Simulation summary

| crystal | space group | case | method | remark | result |
|---|---|---|---|---|---|
| gaseous IrH(CO)2 | - | name: dicarbonylhydridoiridium | B2GP-PLYP-D3(BJ)//ωB97X-D3(BJ) | not checked against measurements | vertical ionization energy 8.69 eV; adiabatic ionization energy 8.33 eV; vertical electron affinity 1.31 eV; adiabatic electron affinity 1.78 eV; anion vertical detachment energy 2.27 eV |
| hydroxylated (101) face of α-cristobalite SiO2 with 4.9 OH nm⁻² present as single silanols | - | band of the twist of CH2 bonded to C and Si (mixed with the rock of CH3 bonded to C; the higher in wavenumber of 2 such; one mode per cell) at the reacting site after the step O-H* + Si(nPr)Cl3 → O-Si(nPr)Cl2* + HCl, 1.6 nm² per periodic cell | rev-vdW-DF2 | not checked against measurements; the product may have lower forms | infrared intensity (per cell, field normal to the surface) 0.4 km/mol |
| silicon | - | interstitial chromium complexed with a substitutional boron impurity, charge 0, spin 5/2, about C3v symmetry, nucleus: Si with 1 B at 2.16 Å, 3 Si at 2.37 to 2.46 Å and 1 Cr at 2.59 Å, 2.59 Å from the atom with the most spin, mean of 3 alike | PBEsol on HSE06 geometries | - | net spin on the atom (in its Voronoi cell) 0.083 electrons |
| amorphous phase of InGaZnO4 (270 K/ps quench) | - | Zn atom (neighbours O at 1.92, 1.94 and 2.00 Å; H at 1.62 Å; nearest metal Ga at 2.98 Å; 1.62 Å from the defect) at interstitial H (charge -1; as H on metal; nearest metals Zn at 1.6 Å, In at 1.8 Å, Ga at 2.5 Å, Zn at 3.0 Å and In at 3.2 Å) | DFT-r2SCAN | not checked against measurements; a learned potential made the glass; usually not the lowest form at this charge; without the cell's charged background, about 0.2 eV higher per unit of positive charge; with the core hole its sign may differ | initial-state Zn 1s binding-energy shift (relative to its element's mean in the defect-free film) 0.45 eV; initial-state Zn 1s binding-energy shift (relative to the same atom without the defect) -0.37 eV |
| fluorine interstitial (F_i) in a-In-Ga-Zn-O with In:Ga:Zn = 2:2:1 | - | fluoride bridging three In atoms when the charge is -1, In–F bonds 2.16 Å, 2.19 Å and 2.62 Å long, E_F at the conduction band bottom, F chemical potential taken from ½F2 | DD-PBE0 | a learned potential made the glass; not checked against measurements; one site in one model | formation energy (charge -1) -4.05 eV |
| Ru(dmbd)(CO)2 adsorbed on Ru(10-11) | - | dmbd: 2,3-dimethylbutadiene | RPBE//rev-vdW-DF2 | the same calculation in rev-vdW-DF2 missed its lab check | formation energy (against Ru(s), CH4(g), H2O(g) and H2(g)) 8.76 eV |
| reaction Mo(acac)3(g) + 3/4 (CH3)2NNH2(g) → Mo(s) + 3/4 CH3NCH2(g) + 45/8 C2H4(g) + 3 CO2(g) + 3/4 HCN(g) | - | acac: acetylacetonate | RPBE//rev-vdW-DF2 | this method missed its lab check, putting depositions too far uphill | electronic reaction energy 3.34 eV; reaction free energy with each gas at 1 bar (200 °C) -3.53 eV; reaction free energy with each gas at 1 bar (300 °C) -4.83 eV; reaction free energy with each gas at 1 bar (400 °C) -6.11 eV |
| short-circuited W(110)/Hf0.5Zr0.5O2(001)/W(110) capacitor with a polar Pca2_1 film | - | 8 cation planes thick, ordered alloy, bcc W strained to fit the film, abrupt single-domain model, polarization counted from cubic fluorite, with 1/2 O removed for each outermost cation at its top interface, polarized toward the top interface, at the interface that the polarization points away from | r2SCAN+rVV10 | not checked against measurements | areal density of contacts from the film's O to the electrode's W 18.9 per nm²; shortest length of contacts from the film's O to the electrode's W 2.07 Å; mean length of contacts from the film's O to the electrode's W 2.18 Å; areal density of contacts from the film's Zr to the electrode's W 13.9 per nm²; shortest length of contacts from the film's Zr to the electrode's W 2.93 Å; mean length of contacts from the film's Zr to the electrode's W 3.39 Å |
| amorphous In-Ga-Zn oxide (In:Ga:Zn = 2:1:1) | - | O atom (bonded to 1 In, 1 Ga and 1 Zn; 2.45 Å from the defect) at interstitial H (charge +1; as a hydroxyl; nearest metals Zn at 2.6 Å, In at 2.6 Å, In at 2.6 Å, Zn at 3.0 Å and Ga at 3.0 Å) | HSE06 on r2SCAN geometries | such values missed their lab check; a learned potential made the glass | quadrupole coupling C_Q of ¹⁷O 5.52 MHz |
| cubic gold | Fm-3m | self-supporting film (orientation (100), thickness 0.62 nm), thickness of 3 atomic planes | PBEsol + non-self-consistent spin-orbit coupling on rescaled r2SCAN geometries | - | density of states at the Fermi level 0.339 states/(eV atom) |
| initially bare β-Si3N4(10-10) surface at an adsorbed Cl coverage of 4.5 nm⁻² | - | reaction 1/2 Cl2(g) → Cl(surface), 1.32 nm² slab cell | RPBE//r2SCAN+rVV10 | not checked against measurements; a rebuilt layer, which a real surface needn't reach | mean reaction energy (from zero up to this coverage) -2.25 eV; mean reaction energy (from 3.0 per nm² up to this coverage) -1.02 eV |
| gas-phase dissociation TaEtCl4 → TaCl4 + C2H5 | - | - | r2SCAN-D4//ωB97X-D3(BJ) | not checked against measurements | bond dissociation energy at 0 K 2.11 eV |